DFT results

| formula | symmetry | system | functional | remark | result |
|---|---|---|---|---|---|
| HfO2 in the polar orthorhombic Pca2_1 structure with Al replacing 6.25% and Ti replacing 3.12% of the cations, charge-balanced by vacancies on 1.56% of the O sites | - | 0 GPa, Hf29Al2TiO63 quasirandom supercell, single configuration, single domain, 1-axis on the long axis, 3-axis on the polarization vector as defined from cubic fluorite | hybrid DFT (HSE06) | not checked against measurements; uncertain, as one strain is very soft | piezo coefficient d33 -1.8 pm/V; piezo coefficient d31 -9.1 pm/V; piezo coefficient d32 -1.8 pm/V; piezo coefficient d15 -10.2 pm/V; piezo coefficient d24 12.8 pm/V |
| clean Mo(110) surface after uptake of 1.2 H atoms/nm² | - | reaction H(g) → H(surface), in-plane supercell area: 0.84 nm2 | rev-vdW-DF2//r2SCAN+rVV10 | r2SCAN+rVV10 missed its lab check | mean differential reaction energy over the range from zero to this coverage -3.13 eV |
| ZnInGaO4 | R3m | Be on In's site | hybrid DFT (HSE06) | the host's gap may be too narrow; not checked against measurements | trap level Et − Ev (+1/−1) 1.08 eV; trap depth Ec − Et (+1/−1) 1.96 eV |
| neutral Ne atom interacting with a neutral Ir atom in vacuum | - | lowest state found, E(AB) − E(A) − E(B) | scalar-relativistic ωB97M-V | not checked against measurements; lacks spin-orbit coupling, which matters here | interatomic potential at 0.9 Å 133.3 eV; interatomic potential at 1 Å 84.02 eV; interatomic potential at 1.1 Å 52.78 eV; interatomic potential at 1.2 Å 33.02 eV; interatomic potential at 1.3 Å 20.69 eV; interatomic potential at 1.4 Å 13.12 eV |
| vanadium on W's site in free-standing monolayer WSe2 (2H) under 2% biaxial tension | - | - | rev-vdW-DF2 | not checked against measurements | ΔHf of the neutral defect from bcc V and bcc W -0.20 eV |
| CH3CH(CH2)OH(ads) → CH3CH(CH)OH(ads) + H(ads) on the Co(0001) surface | - | - | r2SCAN+rVV10//rev-vdW-DF2 | the same calculation in rev-vdW-DF2 missed its lab check | forward barrier Ea,fwd, referenced to the adsorbed reactant 0.59 eV |
| neutral Ba atom interacting with a neutral W atom in vacuum | - | spin-polarized (unrestricted), lowest state found | scalar-relativistic r2SCAN | - | ⟨S²⟩ at 0.4 Å 0.00; ⟨S²⟩ at 0.45 Å 0.00; ⟨S²⟩ at 0.5 Å 0.00; ⟨S²⟩ at 0.6 Å 0.00; ⟨S²⟩ at 0.7 Å 3.01; ⟨S²⟩ at 0.8 Å 0.00 |
| cubic diamond (carbon) | - | substitutional Pt dopant (PtC), defect density 1e20 cm-3, -1 charge state, 3 unpaired spins, electron-phonon scattering not included | PBEsol (partly with r2SCAN force constants) + T-matrix and Boltzmann transport | the same calculation in r2SCAN missed its lab check on dopants that give free carriers; leaves out scattering by the defect's spin or reorientation; from a small supercell, whose images affect the defect strongly | phonon thermal conductivity degradation (T = 300 K) 81 %; defect contribution to the thermal resistivity at room temperature 1.8 m K/kW |
| Si(100) 2×1 with both atoms of every dimer bearing one H | - | etch step (*Si)2(*SiH)SiH + CF2(g) → (*Si)(*SiH)SiH-CF2-*Si (CF2 inserting into the Si-Si back bond), in-plane supercell area: 1.18 nm2 | r2SCAN+rVV10 | not checked against measurements | adsorption energy E_ads prior to reaction, with negative values for exothermic adsorption -0.20 eV; energy of reaction, separated reactants to product -1.79 eV |
| neutral S atom interacting with a neutral Te atom in vacuum | - | spin-polarized (unrestricted), lowest state found | scalar-relativistic Hartree-Fock | unlike r2SCAN's | net unpaired electron count at an internuclear distance of 0.35 Å 2; net unpaired electron count at an internuclear distance of 0.45 Å 4 |
| dissociative electron capture by Ru(OAc) to form Ru + OAc⁻ in the gas phase | - | - | r2SCAN-D4//ωB97X-D3(BJ) | not checked against measurements; an atom's spin-orbit lowering may be too small | thermochemical threshold at 0 K 0.47 eV |
| Zr(NMe2)4 adsorbed on β-Si3N4(0001) with 6.0 NH2 and 6.0 NH per nm² | - | coverage 0.67 per nm², intact | rev-vdW-DF2//r2SCAN+rVV10 | not checked against measurements | adsorption energy (negative if bound) -0.77 eV |
| Ni/Si-terminated NiSi(111) with adsorbed CH3CH(CH3)NH | - | - | optB88-vdW//rev-vdW-DF2 | the same calculation in rev-vdW-DF2 missed its lab check | formation energy referenced to gas-phase CH4, NH3 and H2 0.70 eV |
| amorphous In-Ga oxide (In:Ga = 1:2) | - | Ga atom (bonded to 6 O at 1.92 to 2.14 Å), defect-free, quenched sample 1 | DFT (r2SCAN) | such values missed their lab check; a learned potential made the glass | ⁷¹Ga quadrupole coupling C_Q (eQV_zz/h) -14.0 MHz; asymmetry parameter of the nuclear quadrupole interaction 0.50 |
| neutral C atom interacting with a neutral Rh atom in vacuum | - | lowest-energy electronic solution found, classical scattering integral over the repulsive part of the pair potential, Rh impact on C at rest, energy as E_lab | scalar-relativistic r2SCAN | not checked against measurements | cross-section for nuclear stopping at an energy of 957 eV 408 eV Å²; cross-section for nuclear stopping at an energy of 2870 eV 768 eV Å²; cross-section for nuclear stopping at an energy of 9568 eV 1250 eV Å²; cross-section for nuclear stopping at an energy of 28703 eV 1640 eV Å² |
| amorphous In-Ga-Zn-O (In:Ga:Zn = 4:1:1) | - | In atom (bonded to 5 O and 1 H; to 6 O without the defect; 2.00 Å from the defect) at an O vacancy holding two H (charge 0; as two H on metals; the missing O was bonded to 3 In and 1 Zn; nearest metals In at 2.1 Å, In at 2.1 Å, In at 2.1 Å, In at 3.3 Å and In at 3.8 Å) | DFT (r2SCAN) | not checked against measurements; a learned potential made the glass; includes a lasting rearrangement of the glass; with the core hole its sign may differ | initial-state chemical shift of the In 1s binding energy from its mean in the defect-free film 0.26 eV; In 1s binding energy shift in the initial-state approximation, relative to the same atom without the defect 0.12 eV |
| diamond-cubic Ge | Fd-3m | Te on Ge's site | r2SCAN with HSE06 band edges | an unsure finite-size correction; this method missed its lab check on levels | ZPL energy for hole capture by the +1 charge state 0.43 eV; relaxation energy for hole capture in charge state +1 0.13 eV; average phonon energy for hole capture in charge state +1 26 meV; S (Huang–Rhys, lower bound) for h⁺ capture at q = +1 5.1; classical barrier for nonradiative hole capture in charge state +1 0.17 eV; 300 K emission peak width (FWHM) for capture of a VBM hole by the +1 charge state 0.20 eV |
| Cu vacancy on Al-terminated D513 Cu2Al3(0001) | - | surface reconstruction not considered | DFT (PBEsol) | the same calculation in r2SCAN missed its lab check on pure metals' adatoms; its lowest form is Al vacancy plus Al on Cu's site; a lower path may exist; another, rearranged cut of this plane is lower; this ideal face wouldn't be stable in equilibrium | migration energy 1.50 eV; activation energy for diffusion (formation + migration), stoichiometric crystal at 300 °C 2.58 eV; migration barrier counted from the lowest metastable state on its path 1.44 eV |
| CHC adsorbed on the Ni(111) surface | - | - | r2SCAN+rVV10//rev-vdW-DF2 | the same calculation in rev-vdW-DF2 missed its lab check | reaction energy of formation from gaseous CH4 and gaseous H2 2.81 eV |
| defect complex of N_O and H near the interface of amorphous Al2O3 on amorphous InGaZnO4 | - | 2.7 Å from interface 2 on the amorphous InGaZnO4 side | hybrid DFT (HSE06) | one site in one model; its depth differs with its charge | net spin moment of the cell at charge +3 1 Bohr magnetons; highest Hirshfeld atomic spin density, on N, q = +3 0.59 Bohr magnetons |
| pristine CoSi2(111) with its top three atomic layers stacked Si/Co/Si | - | etch step SF6(g) → 3 F (each on 1 Si) + SF3 (near the surface, with no covalent bond to it), where the SF3 is held as a cation (SF6 breaking its S-F bond), in-plane supercell area: 1.10 nm2 | r2SCAN+rVV10 | not checked against measurements | reaction barrier with respect to the adsorbed reactant 0.62 eV; transition-state energy relative to the separated reactants 0.42 eV; activation energy of the reverse reaction 4.88 eV; largest cumulative energy rise between any state and a later one on the reaction pathway 0.62 eV |
| anatase titanium(IV) oxide | - | substitutional N impurity at the O site (NO), charge 0, spin 1/2, about C2v symmetry, nucleus: N with 3 Ti at 1.98 to 2.07 Å, part of the defect and with the most spin | hybrid DFT (HSE06) | this charge is never the stable one | smallest-magnitude principal value of the ¹⁴N hyperfine tensor -16.1 MHz; ¹⁴N A-tensor eigenvalue of intermediate magnitude -16.6 MHz; A(¹⁴N) principal value (largest in magnitude) 91.4 MHz; part of the ¹⁴N hyperfine constant a_iso due to core-electron spin polarization -38.0 MHz |
| MoCl5 adsorbed on TiN(111), with a full layer of O in the places of the next N, and H on one O in three | - | coverage 1.08 per nm², intact | r2SCAN+rVV10 | not checked against measurements; an idealized termination; a bond of the surface opens | adsorption energy (negative if bound) -2.29 eV |
| one extra H2O molecule (intact or dissociated into two OH groups) in amorphous In-Ga-Zn-O (In:Ga:Zn = 1:1:2) | - | at a site beside a void where it rests at charge 0 as two hydroxyls, with O bonded to Ga at 1.88 Å, In at 2.18 Å, and O bonded to Zn at 1.99 Å, Ga at 2.06 Å, Zn at 2.09 Å, Fermi level at the conduction band minimum, against water vapour | HISS | a learned potential made the glass; not checked against measurements, and a related check on crystals missed; without dispersion; one site in one model | E_form, charge state 0 -0.61 eV |
| β-Ga2O3 (010) surface without adsorbates | - | surface Ga atom (bonded to 3 O, and to O of the adsorbate; 0.1 Å below the adsorbate-free surface's top heavy atom) beside the adsorbed product of the step MoO2Cl2 → MoO2Cl* + Cl*, adsorbate coverage of 0.73 per nm² | r2SCAN on r2SCAN+rVV10 geometries | the surface is metastable, as it has a lower form; the product may have lower forms | ground-state partial charge on Ga from Bader analysis 1.88 e; net Bader charge of the core-ionized gallium atom, core-hole charge included 2.29 e |
| α-aluminum(III) oxide | #167 | pair made of a native O interstitial and a native O interstitial (O_i–O_i), ground-state configuration in each charge state | hybrid DFT (HSE06) | the supercell may bias an open shell's anisotropy; not checked against measurements | linear strain dependence of the formation energy under in-plane biaxial tension on (001), defect charge +1, Fermi level pinned at the valence band edge -476 meV/%; rate of change of the formation energy with uniaxial-stress tensile strain along [100], q = +1, Fermi energy at the valence band edge, lowest value over orientations -229 meV/%; max ∂E_form/∂ε for [100] uniaxial stress, tension positive, maximum taken over orientations, charge state q = +1, εF = VBM -103 meV/% |
| bare, unpassivated (110) NiAl | - | surface Al atom (bonded to 6 Ni and Al, and to N of the adsorbate; 0.3 Å above the adsorbate-free surface's top heavy atom; one of 2 alike) beside intact adsorbed Sn(NMe2)4, adsorbate coverage of 1.08 per nm² | r2SCAN ΔSCF on r2SCAN+rVV10 geometries | its lab check passed, but had no case like this; partly dissociated, with a bond stretched by over 18% | Al 2p3/2 binding energy shift relative to the substrate peak 0.22 eV; Al 2p3/2 initial-state shift vs. the substrate line 0.26 eV; Al 2p3/2 XPS shift due to final-state effects, measured from the substrate's own peak -0.04 eV |
| amorphous In-Ga-Zn-O (In:Ga:Zn = 5:1:3) | - | O atom (bonded to 1 Ga and 2 Zn; 3.17 Å from the defect) at an O vacancy (charge 0; the missing O was bonded to 1 Ga and 2 Zn; nearest metals Ga at 1.6 Å, Zn at 1.7 Å, Zn at 1.8 Å, In at 3.0 Å and Ga at 3.4 Å) | DFT (r2SCAN) | such values missed their lab check; a learned potential made the glass | ¹⁷O C_Q 5.19 MHz; asymmetry parameter of the nuclear quadrupole interaction 0.56 |
| amorphous Ga-Zn mixed oxide with a molar Ga-to-Zn ratio of 1:2 | - | O atom (bonded to 2 Ga and 1 Zn; to 2 Ga and 2 Zn without the defect; 2.45 Å from the defect) at an O vacancy holding one H (charge +1; as H on metal; the missing O was bonded to 1 Ga and 3 Zn; nearest metals Ga at 1.8 Å, Zn at 1.9 Å, Zn at 2.4 Å, Zn at 3.0 Å and Zn at 3.2 Å) | DFT (r2SCAN) | not checked against measurements; a learned potential made the glass; without the cell's charged background, about 0.2 eV higher per unit of positive charge; with the core hole its sign may differ | initial-state chemical shift of the O 1s binding energy from its mean in the defect-free film -0.23 eV; O 1s binding energy shift in the initial-state approximation, relative to the same atom without the defect -0.08 eV |
| monoclinic hafnium(IV) oxide | #14 | W in an interstitial position (W_i), charge +3, spin 1/2, about C1 symmetry, nucleus: O with 1 W at 2.05 Å and 3 Hf at 2.17 to 2.19 Å, 2.05 Å from the atom with the most spin | PBEsol on HSE06 geometries | the sign means little, as η is near 1 | CQ(¹⁷O) 2.93 MHz |
| amorphous In-Ga-Zn-O (In:Ga:Zn = 2:1:2) | - | O atom (bonded to 2 In and 1 Zn at 2.00 to 2.10 Å), undefected host, quenched structure no. 1 | r2SCAN with semicore states | such values missed their lab check; a learned potential made the glass | ¹⁷O C_Q -3.13 MHz |
| dissociative electron attachment to gas-phase MoO2Cl yielding MoOCl⁻ + O | - | - | PBE0-D3(BJ)//ωB97X-D3(BJ) | not checked against measurements; a ground state's spin is unsure | thermochemical threshold at 0 K 4.73 eV |